{"compound": "(10-14) facet of CoCl2", "system": "reaction Co* + Cl* + H2(g) → CoH* + HCl(g) at a top Co atom (originally bonded to 5 Cl), A = 1.49 nm² per surface cell", "method": "rev-vdW-DF2//r²SCAN+rVV10", "remark": "not checked against measurements; another spin state is close in energy; its electronic state is in doubt", "reaction energy of ligand uptake [eV]": 1.61}
{"compound": "GaN(0001), with three Cl for every four top Ga atoms", "system": "reaction Ga* + Cl* + CH4(g) → Ga(CH3)* + HCl(g) at a top Ga atom (originally bonded to 3 N and 2 Cl), 1.05 nm² cell", "method": "RPBE//r²SCAN+rVV10", "remark": "not checked against measurements; the polar slab has an unscreened field", "reaction energy of ligand uptake [eV]": 1.26}
{"compound": "fluorinated wurtzite ZnO(10-10), with 11.9 F per nm²", "system": "reaction Zn* + F* + H(Me2amd)(g) → Zn(Me2amd)* + HF(g) (Me2amd = N,N'-dimethylacetamidinate) at a top Zn atom (originally bonded to 4 F and 1 O), 1.34 nm² cell", "method": "rev-vdW-DF2//r²SCAN+rVV10", "remark": "not checked against measurements; the surface is metastable, as it has a lower form", "reaction energy of ligand uptake [eV]": -0.41}
{"compound": "α-cristobalite SiO2(101) with 4.9 F atoms per nm²", "system": "reaction Si* + F* + SiI4(g) → SiI* + SiFI3(g) at a top Si atom (originally bonded to 3 O and 1 F), A = 1.63 nm² per surface cell", "method": "r²SCAN+rVV10", "remark": "not checked against measurements", "reaction energy of ligand uptake [eV]": 0.18}
{"compound": "amorphous Al2O3 with 7.2 F per nm²", "system": "reaction Al(HCOO)2* + F* + HCOOH(g) → Al(HCOO)3* + HF(g) at a top Al atom (originally bonded to 2 O and 2 F), 1.11 nm² cell", "method": "rev-vdW-DF2//r²SCAN+rVV10", "remark": "not checked against measurements; a state may be metastable; one patch of a glass that a learned potential made; the surface is metastable, as it has a lower form", "reaction energy of ligand uptake [eV]": -0.17}
{"compound": "(100) facet of HfF4", "system": "reaction HfH3* + F* + SiH4(g) → HfH4* + SiH3F(g) at a top Hf atom (originally bonded to 6 F), A = 1.52 nm² per surface cell", "method": "RPBE//r²SCAN+rVV10", "remark": "not checked against measurements", "reaction energy of ligand uptake [eV]": 0.91}
{"compound": "(0001) facet of LaF3", "system": "reaction La(OiPr)* + F* + iPrOH(g) → La(OiPr)2* + HF(g) at a top La atom (originally bonded to 9 F), A = 1.33 nm² per surface cell", "method": "rev-vdW-DF2//r²SCAN+rVV10", "remark": "not checked against measurements", "reaction energy of ligand uptake [eV]": 0.41}
{"compound": "five-coordinate site of α-AlF3(01-12)", "system": "reaction Al* + F* + SiCl4(g) → AlCl* + SiFCl3(g) at a top Al atom (originally bonded to 5 F), A = 1.92 nm² per surface cell", "method": "rev-vdW-DF2//r²SCAN+rVV10", "remark": "not checked against measurements; a state may be metastable", "reaction energy of ligand uptake [eV]": 0.49}
{"compound": "fluorinated rutile SnO2 (110) facet with 9.3 × 10¹⁴ F atoms/cm²", "system": "reaction Sn(CH3)3* + F* + CH4(g) → Sn(CH3)4* + HF(g) at a top Sn atom (originally bonded to 5 O and 1 F), A = 1.29 nm² per surface cell", "method": "rev-vdW-DF2//r²SCAN+rVV10", "remark": "not checked against measurements; a state may be metastable; sensitive to the slab's thickness; the last uptake includes an O atom's return to its site", "reaction energy of ligand uptake [eV]": 2.44}
{"compound": "non-crystalline HfOF2", "system": "reaction Hf* + F* + HCl(g) → HfCl* + HF(g) at a top Hf atom (originally bonded to 6 F), A = 1.39 nm² per surface cell", "method": "RPBE//r²SCAN+rVV10", "remark": "not checked against measurements; one site of one small amorphous model", "reaction energy of ligand uptake [eV]": 0.30}
{"compound": "bare bixbyite In2O3(111)", "system": "reaction InCl3(CO)* + CO(g) → InCl3(CO)2* at a top In atom (originally bonded to 5 O), 1.78 nm² cell", "method": "RPBE//r²SCAN+rVV10", "remark": "not checked against measurements; a state may be metastable", "reaction energy of ligand uptake [eV]": 0.03}
{"compound": "clean MgO(100)", "system": "reaction Mg(Me2amd)* + H(Me2amd)(g) → Mg(Me2amd)2* + H* (on O) (Me2amd = N,N'-dimethylacetamidinate) at a top Mg atom (originally bonded to 5 O), A = 1.41 nm² per surface cell", "method": "ωB97M-V//r²SCAN+rVV10", "remark": "not checked against measurements; a state may be metastable", "reaction energy of ligand uptake [eV]": -0.34}
{"compound": "ZrF4 (β polymorph), (100) surface", "system": "reaction Zr* + F* + HCOOH(g) → Zr(HCOO)* + HF(g) at a top Zr atom (originally bonded to 6 F), A = 1.54 nm² per surface cell", "method": "HSE06-D3(BJ)//r²SCAN+rVV10", "remark": "not checked against measurements", "reaction energy of ligand uptake [eV]": -0.47}
{"compound": "bare anatase TiO2(101)", "system": "reaction Ti(HCOO)2* + HCOOH(g) → Ti(HCOO)3* + H* (on O) at a top Ti atom (originally bonded to 5 O), A = 1.55 nm² per surface cell", "method": "HSE06-D3(BJ)//r²SCAN+rVV10", "remark": "not checked against measurements; a state may be metastable", "reaction energy of ligand uptake [eV]": -0.68}
{"compound": "(110) facet of MgF2", "system": "reaction Mg* + CO(g) → Mg(CO)* at a top Mg atom (originally bonded to 5 F), A = 1.58 nm² per surface cell", "method": "rev-vdW-DF2//r²SCAN+rVV10", "remark": "not checked against measurements", "reaction energy of ligand uptake [eV]": -0.49}
{"compound": "amorphous AlOF", "system": "reaction Al(C2H5)* + F* + Zn(C2H5)2(g) → Al(C2H5)2* + ZnF(C2H5)(g) at a top Al atom (originally bonded to 4 F and 2 O), in a rebuilt form of the surface, 1.39 nm² cell", "method": "RPBE//r²SCAN+rVV10", "remark": "not checked against measurements; a state may be metastable; one site of one small amorphous model", "reaction energy of ligand uptake [eV]": 1.98}
{"compound": "a-HfO2 surface, F surface density 6.7 nm⁻²", "system": "reaction Hf(py)* + pyridine(g) → Hf(py)2* (py = pyridine) at a top Hf atom (originally bonded to 5 F and 1 O), A = 1.19 nm² per surface cell", "method": "ωB97M-V//r²SCAN+rVV10", "remark": "not checked against measurements; a state may be metastable; one patch of a glass that a learned potential made; the surface is metastable, as it has a lower form", "reaction energy of ligand uptake [eV]": -1.09}
{"compound": "fluorinated m-ZrO2(-111) with 18.0 F/nm²", "system": "reaction ZrH* + F* + H2(g) → ZrH2* + HF(g) at a top Zr atom (originally bonded to already come out onto the surface, 6.4 Å from its site, and has 6 F), reconstructed surface, 1.33 nm² cell", "method": "rev-vdW-DF2//r²SCAN+rVV10", "remark": "not checked against measurements; includes a rearrangement of the surface; the surface has many rebuilt forms, and lower ones may exist; the surface is metastable, as it has a lower form", "reaction energy of ligand uptake [eV]": 1.72}
{"compound": "Cu(111) with an adatom", "system": "reaction CuCl* + NH3(g) → CuCl(NH3)* at the added Cu atom (originally bonded to 3 Cu), A = 1.37 nm² per surface cell", "method": "rev-vdW-DF2//r²SCAN+rVV10", "remark": "not checked against measurements; a state may be metastable", "reaction energy of ligand uptake [eV]": -1.08}
{"compound": "(10-14) facet of MnCl2", "system": "reaction Mn* + pyridine(g) → Mn(py)* (py = pyridine) at a top Mn atom (originally bonded to 5 Cl), A = 1.58 nm² per surface cell", "method": "r²SCAN+rVV10", "remark": "not checked against measurements", "reaction energy of ligand uptake [eV]": -1.22}
{"compound": "fluorinated β-Ga2O3(010), with 11.6 F per nm²", "system": "reaction Ga(CH3)2* + F* + Al(CH3)3(g) → Ga(CH3)3* + AlF(CH3)2(g) at a top Ga atom (originally bonded to 3 F and 2 O), 1.37 nm² cell", "method": "HSE06-D3(BJ)//r²SCAN+rVV10", "remark": "not checked against measurements; a state may be metastable; the surface is metastable, as it has a lower form", "reaction energy of ligand uptake [eV]": -0.18}
{"compound": "(10-10) facet of LaCl3", "system": "reaction La(hfac)* + Cl* + Hhfac(g) → La(hfac)2* + HCl(g) at a top La atom (originally bonded to 8 Cl), A = 1.96 nm² per surface cell", "method": "ωB97M-V//r²SCAN+rVV10", "remark": "not checked against measurements", "reaction energy of ligand uptake [eV]": -0.43}
{"compound": "non-crystalline HfF4", "system": "reaction HfI2* + F* + SiI4(g) → HfI3* + SiFI3(g) at a top Hf atom (originally bonded to 6 F), A = 1.39 nm² per surface cell", "method": "ωB97M-V//r²SCAN+rVV10", "remark": "not checked against measurements; a state may be metastable; one site of one small amorphous model", "reaction energy of ligand uptake [eV]": 0.02}
{"compound": "ScF3(100) at its fivefold site", "system": "reaction Sc* + F* + HCl(g) → ScCl* + HF(g) at a top Sc atom (originally bonded to 5 F), 1.62 nm² cell", "method": "r²SCAN+rVV10", "remark": "not checked against measurements", "reaction energy of ligand uptake [eV]": 0.04}